Simulation summary

compound & system & method & height of the hydrogen atom over the uppermost atoms of the pristine surface [angstrom] & H–Ir nearest-neighbour distance [angstrom] & shortest distance from this hydrogen atom to another hydrogen atom of the layer [angstrom] & net Bader charge of H [e] \\
\hline
transition state for diffusion of H into the stepped Ir(211) surface & the most weakly bound atom of an adsorbed layer of 15.1 H atoms/nm² (11 per cell), with the others left on the surface, between its most stable site on the surface and that up to 2.15 Å deep & rev-vdW-DF2 & -1.42 & 1.72 & 2.58 & -0.10 \\